Calculated properties

zinc blende gallium antimonide [F-43m, no. 216], Ir-on-Ga substitution
functional: DD-RSH-CAM
remark: an unsure finite-size correction
emission FWHM at 300 K for hole capture in charge state -1: 0.21 eV

unpassivated Ge(100) reconstructed into asymmetric dimers with p(2×2) periodicity, band of the twist of CH2 bonded to C and N (mixed with the rock of CH3 bonded to C; 4 modes per cell) at the reacting site after the step Hf(NEtMe)4 → Hf(NEtMe)3* + NEtMe*, 1.3 nm² surface cell
functional: DFT (PBEsol)
remark: not checked against measurements; another conformer than in r2SCAN+rVV10; the product may have lower forms
IR intensity per cell with the field normal to the surface: 4.4 km/mol